DFT results

Q: What does r²SCAN+rVV10 give for orthorhombic ordered W0.25Mo0.75Te2 (space group Imm2) ((010) plane strained biaxially by +3%, remaining dimensions unchanged)?
A: The lowest q = 0 optical phonon frequency ν_opt (minus sign if imaginary) is 20.13 1/cm.

Task: estimate the DFT-HSE06 result for tetragonal ScHfO (space group P4/nmm).
Answer: lowest q = 0 optical phonon frequency ν_opt (minus sign if imaginary) 103.7 1/cm

Q: What does DFT-PBEsol give for tetragonal CdZn5S6 (space group P-4m2)?
A: The lowest q = 0 optical phonon frequency ν_opt (minus sign if imaginary) is 47.44 1/cm, the average κL at 300 K is 14.75 W m-1 K-1, the κph(300 K) perpendicular to the c axis is 16.60 W m-1 K-1, the c-axis phonon thermal conductivity κph at T = 300 K is 11.04 W m-1 K-1 and the average κL at 300 K (isotopically pure) is 15.86 W m-1 K-1.

Task: estimate the DFT (LDA) result for NiCuAl (space group Cmcm).
Answer: lowest q = 0 optical phonon frequency ν_opt (minus sign if imaginary) 84.54 1/cm

Q: What does DFT-PBEsol give for orthorhombic Ga2SeTe2 (space group Imm2) ((001) plane strained biaxially by +3%, remaining dimensions unchanged)?
A: The lowest q = 0 optical phonon frequency ν_opt (minus sign if imaginary) is 44.14 1/cm.

Q: What does SG4 give for cubic V2MoRh (space group Fm-3m)?
A: The lowest q = 0 optical phonon frequency ν_opt (minus sign if imaginary) is 173.3 1/cm.

Task: estimate the optB88-vdW result for hexagonal SrPdP (space group P6_3/mmc).
Answer: lowest q = 0 optical phonon frequency ν_opt (minus sign if imaginary) 69.86 1/cm

Task: estimate the N12 result for AuAgCl6 (space group R-3).
Answer: lowest q = 0 optical phonon frequency ν_opt (minus sign if imaginary) 63.72 1/cm

Q: What does PET-OMat-S (machine-learned potential) give for monoclinic In2AlPSb2 (space group Cm)?
A: The lowest q = 0 optical phonon frequency ν_opt (minus sign if imaginary) is 50.55 1/cm.

Task: estimate the DFT (LDA) result for trigonal ordered In0.5Ga0.5S (space group P3m1).
Answer: lowest q = 0 optical phonon frequency ν_opt (minus sign if imaginary) 23.50 1/cm

Task: estimate the DFT-PBEsol result for orthorhombic Ba3SiO (space group Imma).
Answer: lowest q = 0 optical phonon frequency ν_opt (minus sign if imaginary) 14.36 1/cm

Task: estimate the DFT-PBEsol result for monoclinic YPb2SbO6 (space group C2/m).
Answer: lowest q = 0 optical phonon frequency ν_opt (minus sign if imaginary) -29.56 1/cm, average high-frequency dielectric constant 5.897 and n∞ (orientational average) 2.428